DFT results

1. O adatom on a bare Rh(111) slab, at an adsorbate coverage of 1.01 per square nanometre: RPBE (remark: the same calculation in r2SCAN+rVV10 missed its lab check) E_ads (negative for stable adsorption) -4.64 eV, adsorption energy per half O₂ molecule consumed, free O₂ as reference -1.74 eV
2. dissociation of RuF(NH₂) into Ru(NH₂) and F in the gas phase: r2SCAN-D4//ωB97X-D3(BJ) (remark: not checked against measurements) ΔE_diss(0 K) 5.17 eV
3. bare Co(0001), surface Co atom (bonded to 9 Co, and to N of the adsorbate; 0.2 Å above the adsorbate-free surface's top heavy atom; one of 2 alike) beside the adsorbed product of the step SiMe3* → SiMe2* + Me* (earlier: SiMe3(NMe2) dissociates at its bond to NMe2), coverage 1.19 per nm²: RPBE ΔSCF on r2SCAN+rVV10 geometries (remark: its lab check passed, but had no case like this; the product may have lower forms; about the mean of a spin-split line) ΔBE(Co 2p3/2) vs. the substrate peak -0.11 eV
4. the aqueous cleavage of the Ga-P bond of GaCl2(H2O)-PH2 (a cluster model of GaP) by HBr, 3 further explicit waters, etchant at 1 mol/L, its parts already together, a path on which the metal first binds the new group: LC-ωPBE-D3(BJ)/SMD//B3LYP-D4 (remark: this method missed its lab check; in ωB97M-V/SMD it lies below a neighboring minimum, so is no barrier from that side; includes the metal's uptake of water; the metal may hold too few waters) Gibbs free energy of TS3 (Ga-P bond cleavage) relative to the separated reactants at 25 °C -19.0 kJ/mol
5. the reaction CH2CHCHCHO* → CH2CHCHCO* + H* on Ru(0001): rev-vdW-DF2 C–H distance in the transition state, breaking bond 1.52 Å, modulus of the imaginary harmonic frequency of the transition structure on a rigid slab 714 cm⁻¹, net QTAIM charge on the adsorbate in the transition state -0.74 e, zero-point energy contribution to the forward activation barrier -0.12 eV
6. gaseous RuCl2Br⁺, triplet, cation of: bromodichlororuthenium: ωB97M-V//ωB97X-D3(BJ) (remark: a ground state's spin is unsure) relative electronic energy of the quintet state (triplet = 0) 0.09 eV
7. the gas-phase dissociative ionization e⁻ + SF5 → SF4⁺ + F + 2 e⁻: ωB97M-V//ωB97X-D3(BJ) (remark: not checked against measurements) thermochemical onset at 0 K 13.33 eV
8. the reaction CH3C(O)CHC(CH2)O* + O* → CH2C(O)CHC(CH2)O* + OH* on Ni(111): harmonic transition-state theory on RPBE//rev-vdW-DF2 (remark: the barrier may be too low, as DFT didn't follow the whole path) common logarithm of the rate constant of the forward reaction in s⁻¹ per site, at 200 °C and unit coverages 3.8, common logarithm of the rate constant of the forward reaction in s⁻¹ per site, at 300 °C and unit coverages 5.4, common logarithm of the rate constant of the forward reaction in s⁻¹ per site, at 400 °C and unit coverages 6.5, common logarithm of the rate constant of the back reaction in s⁻¹ per site, at 300 °C and unit coverages 9.3
9. conversion of SiH₄* + F* into SiH₃* + HF* on the Si-terminated PtSi(011) slab (bulk cell with b < a < c): harmonic transition-state theory on RPBE//rev-vdW-DF2 common logarithm of the rate constant of the forward reaction in s⁻¹ per site, at 200 °C and unit coverages -8.0, common logarithm of the rate constant of the forward reaction in s⁻¹ per site, at 300 °C and unit coverages -4.6, common logarithm of the rate constant of the forward reaction in s⁻¹ per site, at 400 °C and unit coverages -2.1, common logarithm of the rate constant of the back reaction in s⁻¹ per site, at 300 °C and unit coverages 2.9
10. amorphous indium gallium zinc oxide with an atomic ratio of In:Ga:Zn = 4:1:1, O atom (bonded to 3 In; 3.82 Å from the defect) at interstitial H (charge -1; as a hydroxyl; nearest metals In at 2.4 Å, In at 2.4 Å, In at 2.5 Å, In at 2.9 Å and Ga at 3.0 Å): LAK on r2SCAN geometries (remark: such values missed their lab check; a learned potential made the glass; metals trap two of the electrons, and in HSE06 such forms are almost never as stable as charge +1; includes a lasting rearrangement of the glass) ¹⁷O quadrupolar coupling constant C_Q 4.37 MHz
11. gaseous ScCp2Cl: ωB97X-D3(BJ) dipole moment 3.62 D
12. bare TiN(100), reaction [C2H5O]* + Mo(PhEt)2 → [C2H5O]Mo(PhEt)* + PhEt (Mo(PhEt)2 = bis(ethylbenzene)molybdenum) at a full inhibitor layer of ethanol (bound by EtOH → C2H5O* + ½ H2; 6.7 per nm²), less one molecule per cell,, 1.78 nm² cell: r2SCAN+rVV10 (remark: an unconfirmed saddle) Bader net atomic charge of the reacting O at the saddle point -1.19 e, Bader net atomic charge of the reacting Mo at the saddle point 1.01 e
13. regular Si-Si bond with added O near the interface of Si4O5N2 on Si(001), Si side of interface 1, d = 1.0 Å: HSE06 (remark: one site in one model; shallow levels aren't counted) most stable charge state over the full Si bandgap 0.00 e
14. clean GaN(101̄0) surface after uptake of 18.3 F atoms/nm², removal of one surface atom as GaF3(g), in-plane supercell area: 0.99 nm2: RPBE//r2SCAN+rVV10 (remark: not checked against measurements; a rebuilt layer, which a real surface needn't reach; an upper bound) E_rem, lowest value among the sites found, any ligands sourced from the surface 1.24 eV
15. clean α-Al₂O₃(0001), reaction Al* + iPrOH(g) → Al(OiPr)* + H* (on O) at a top Al atom (originally bonded to 3 O), in-plane supercell area: 1.37 nm2: rev-vdW-DF2//r2SCAN+rVV10 (remark: not checked against measurements) ligand-uptake reaction energy -1.73 eV
16. free-standing GaS monolayer with Al at the Ga site: r2SCAN+rVV10 + spin-orbit coupling (remark: such values missed their lab check) (2+/+) level relative to the valence band maximum -1.11 eV, (2+/+) level's depth below the conduction band minimum 3.91 eV, absolute (+2/+1) transition level (vacuum level = 0) -7.60 eV, (+/0) level relative to the valence band maximum -0.35 eV, (+/0) level's depth below the conduction band minimum 3.15 eV, absolute (+1/0) transition level (vacuum level = 0) -6.84 eV
17. SiF₂I* → SiF₂* + I* on the Si-terminated NbSi₂(101̄2) surface: r2SCAN+rVV10//rev-vdW-DF2 (remark: not checked against measurements) ΔE_rxn (species adsorbed separately) -0.44 eV
18. NiSi2 (Fm-3m), free-standing 0.76 nm thick (110) film, 4 atomic layers, 300 K, current along [1-10]: r2SCAN (remark: not checked against measurements) ballistic conductance per unit width 4.35 G₀/nm, ballistic conductance per unit area 0.443 ×10¹⁵ S/m², ballistic conductance per area normalized to the bulk value 0.803, conductivity normalised by its bulk value at the same constant τ 0.864
19. a free-standing (-111) film of 6 cation layers cut from monoclinic (P21/c) HfO2, bare, doped with 1 Ti for Hf per 44 Å² cell, dopants in the outermost cation layer: LDA on r2SCAN+rVV10 geometries (remark: the same calculation in r2SCAN+rVV10 missed its lab check) ΔE_seg(Ti) referenced to the slab centre (favourable if < 0) -0.243 eV per Ti
20. gas-phase dissociation Ta(vinyl)F4⁻ → Ta(vinyl)F3 + F⁻: ωB97M-V//ωB97X-D3(BJ) (remark: not checked against measurements) dissociation energy at 0 K 3.96 eV
21. Cl-atom loss on electron ionization of gaseous GeClI₂ (products: GeI₂⁺ + Cl + 2 e⁻): ωB97M-V//ωB97X-D3(BJ) (remark: not checked against measurements) thermochemical onset at 0 K 11.18 eV
22. β-gallium oxide (C2/m), nearest-neighbor C_O–V_O pair, charge +2, at a 3-fold site of O and a 4-fold site of O, C1 symmetry, local vibrational mode: the only one: HSE06 at r2SCAN's lattice (remark: its lab check passed, but had no case like this; the structure may be metastable in r2SCAN; may lie within the host's longitudinal optical band) harmonic vibrational wavenumber 825 cm⁻¹
23. 1,3-CHD* → cyclo[CH₂CHCHCHCHCH]* + H* on the Ir(111) surface, chd: 1,3-cyclohexadiene: r2SCAN+rVV10//rev-vdW-DF2 (remark: the same calculation in rev-vdW-DF2 missed its lab check) activation energy from the adsorbed reactant 0.40 eV, E_TS relative to the gas-phase reactant -2.56 eV
24. short-circuited Ru(0001)/Hf₀.₅Zr₀.₅O₂(111)/Ru(0001) capacitor with a polar Pca2_1 film, 6 cation planes thick, ordered alloy, hcp Ru strained to fit the film, abrupt single-domain model, polarization counted from cubic fluorite, with Ta in place of all the outermost cations and 1/2 O added for each outermost cation at its top interface, polarized away from the top interface: TASK on r2SCAN+rVV10 geometries (remark: not checked against measurements) normal component of the electric field within the film (negative if directed against the polarisation) 6.5 MV/cm
25. wurtzite GaN alloyed with Zn and Si at 8.33% and 8.33% of the cation sites, respectively, stress-free, Ga₄₀Zn₄Si₄N₄₈ SQS supercell, one configuration: r2SCAN (remark: not checked against measurements) electromechanical coupling factor kt² 1.2 %
26. sublimation of InBr₃, C2/m, layered, Z(primitive) = 2: PBE0-D4//rev-vdW-DF2 (remark: the same calculation in rev-vdW-DF2 missed its lab check on differences between like compounds; the volume may be wrong, to judge by measurements) sublimation energy at 0 K without ZPE 150.1 kJ/mol, subl. enthalpy (298 K) 145.2 kJ/mol, ΔE_disp (D4 part of the static sublimation energy) 82.9 kJ/mol
27. (2×1)-reconstructed Ge(100) surface with each dimer capped by one OH and one H and all OH on the same side of the row, band of the bend of OH bonded to Ge (3 modes per cell) at the reacting site before the step O-H* + Hf(NEtMe)4 → O-Hf(NEtMe)3* + HNEtMe, slab model with a cell area of 1.3 nm²: r2SCAN+rVV10 intensity-weighted mean harmonic frequency 942 cm⁻¹, harmonic wavenumber after deuteration (H → D) 698 cm⁻¹
28. nitrogen incorporated in place of oxygen in an amorphous Ga-Zn-O network (Ga-to-Zn ratio of 1 to 2), O site originally coordinated by Ga (1.89 Å) and three Zn (1.96, 2.01, 2.02 Å), E_F at the CBM, referenced to ½N₂ and ½O₂: DD-PBE0 (remark: a learned potential made the glass; not checked against measurements, and a related check on crystals missed; a single hole may be bound too weakly; one site in one model) E_form, charge state 0 4.76 eV
29. GaN (wurtzite), Hf content 18.8% of cation sites, compensating cation vacancies 6.25% of cation sites, stress-free, Ga₃₆Hf₉N₄₈ SQS supercell, one configuration: PBEsol (remark: not checked against measurements) basal-plane static dielectric constant at fixed strain 11.12, ε_33^S (static) 16.31
30. amorphous hydrogenated silicon carbide (a-SiC:H) containing 42 at.% hydrogen (Si₄₀C₄₄H₆₀ model), one CO2 molecule, site of lowest insertion energy in one supercell, nearest atom of the unperturbed glass 2.87 Å from its center, tightest contact O–H 2.44 Å: r2SCAN on r2SCAN+rVV10 geometries (remark: not checked against measurements; the glass is a bond-switching model; for the intact gas, which may also react with the glass) E_sol (vs. free gas, < 0 if bound) -0.11 eV
31. the aqueous cleavage of the Si-N bond of Si(NH2)2(OH)-NHSiH3 (a cluster model of silicon nitride) by OH⁻, 3 further explicit waters, etchant at 1 mol/L, associative path: DLPNO-CCSD(T)/CBS//B3LYP-D4 plus ωB97M-V/SMD solvation (remark: this method missed its lab check; the change with temperature is unreliable; ωB97M-V's Si-N barriers are far below those from measured etch rates) common logarithm of the transition-state theory (TST) rate per bond per second in 1 molar etchant at 80 °C 2.3
32. gas-phase reaction e + P(NH₂)₂ → NH₂⁺ + P(NH₂) + 2e: PBE0-D3(BJ)//ωB97X-D3(BJ) (remark: not checked against measurements; a ground state's spin is unsure) thermochemical onset at 0 K 14.37 eV